[r²SCAN+rVV10] Tl3Re2NBr10 (space group I4/mmm): net moment = 0.00 μB per atom
[r²SCAN] tetragonal Ba-Mg-Pt-Ag compound BaMg2PtAg (space group I4mm, tetragonal): electrons per atom (filled shells, Ba 5p) = 6.0, band centre from the Fermi level (filled shells, Ba 5p) = -13.79 eV, electrons per atom (filled shells, Pt 5d) = 9.5, band centre from the Fermi level (filled shells, Pt 5d) = -2.99 eV, electrons per atom (filled shells, Ag 4d) = 9.9, band centre from the Fermi level (filled shells, Ag 4d) = -5.26 eV
[r²SCAN] thallium(I) nitrate-III (space group Pnma, orthorhombic): electron mass (along a) = 3.2 m_e, electron mass (along b) = 3.5 m_e, electron mass (along c) = 3.7 m_e
[r²SCAN+U] monoclinic potassium cadmium plutonium oxide (K3CdPu2O9) (space group Cm, monoclinic): mean Bader charge (K) = 0.86 e, mean Bader charge (Cd) = 1.41 e, mean Bader charge (Pu) = 2.70 e, mean Bader charge (O) = -1.04 e